First-principles data

1. LaTiTaO6 (space group P-31c), +1% biaxial (0001) strain at constant perpendicular cell length: PET-OMAD-S (machine-learned potential) energy relative to the unstrained structure 2.702 meV/atom, ⟨σ∥⟩ (tension positive) 2.952 GPa
2. Mg6TiO8 (space group Fm-3m), uniaxial strain ε = +1.5% along [001]: LDA energy relative to the unstrained structure 1.458 meV/atom, uniaxial stress (tension positive) 3.162 GPa
3. Te4As3PI4 (space group P3m1), uniaxial strain ε = +2.4% along [1-100]: PET-OMat-S+D3(BJ) (machine-learned potential) energy relative to the unstrained structure 2.777 meV/atom, uniaxial stress (tension positive) 1.214 GPa
4. SiGe (space group P-4m2), +3% uniaxial strain along [100], other dimensions held: r²SCAN energy relative to the unstrained structure 9.814 meV/atom, uniaxial stress (tension positive) 4.929 GPa
5. WSSe (space group R3m), +1.5% biaxial strain in the (0001) plane: rev-vdW-DF2 energy relative to the unstrained structure 6.649 meV/atom, ⟨σ∥⟩ (tension positive) 3.614 GPa
6. GeSi3 (space group P3m1), +2.4% biaxial strain in the (0001) plane, other dimensions held: LAK energy relative to the unstrained structure 17.05 meV/atom, ⟨σ∥⟩ (tension positive) 5.132 GPa
7. Ba3Sr3As2PBr3 (space group Cm), +2.4% biaxial strain in the (010) plane: r²SCAN energy relative to the unstrained structure 6.828 meV/atom, ⟨σ∥⟩ (tension positive) 1.234 GPa
8. Ti3Mo2Si2C7 (space group R3m), biaxially strained by -1.5% in the (0001) plane: SevenNet-0 (machine-learned potential) energy relative to the unstrained structure 3.477 meV/atom, ⟨σ∥⟩ (tension positive) -3.112 GPa
9. PbO (space group Imm2), biaxially strained by +0.8% in the (001) plane: MACE-MPA-0 (machine-learned potential) energy relative to the unstrained structure 0.519 meV/atom, ⟨σ∥⟩ (tension positive) 0.458 GPa
10. GeO2 (space group Pna21), +1% uniaxial strain along [100], other dimensions held: r²SCAN energy relative to the unstrained structure 0.218 meV/atom, uniaxial stress (tension positive) 0.456 GPa
11. 2H-SiC (space group P63mc), +6.75% shear strain between [11-20] and [1-100]: EDIP (force field) energy relative to the unstrained structure 22.08 meV/atom, shearing stress (τ) 9.764 GPa
12. SrAl2S4 (space group I422), -1.6% biaxial strain in the (110) plane: r²SCAN energy relative to the unstrained structure 3.928 meV/atom, ⟨σ∥⟩ (tension positive) -1.704 GPa
13. CuPt-ordered In0.5Ga0.5P (space group R3m), +3% biaxial (10-10) strain at constant perpendicular cell length: PET-OMat-S+D3(BJ) (machine-learned potential) energy relative to the unstrained structure 20.98 meV/atom, ⟨σ∥⟩ (tension positive) 4.568 GPa
14. GeSi8C (space group R3m), +1.5% biaxial strain in the (10-10) plane: HSE12s energy relative to the unstrained structure 5.825 meV/atom, ⟨σ∥⟩ (tension positive) 3.390 GPa
15. Al4NAs3 (space group Amm2), biaxially strained by +1% in the (010) plane: PET-OMAD-S (machine-learned potential) energy relative to the unstrained structure 1.761 meV/atom, ⟨σ∥⟩ (tension positive) 1.488 GPa
16. BaZnO2 (space group Cmcm), biaxially strained by -1% in the (001) plane: rigid-ion Morse (force field) energy relative to the unstrained structure 2.016 meV/atom, ⟨σ∥⟩ (tension positive) -2.133 GPa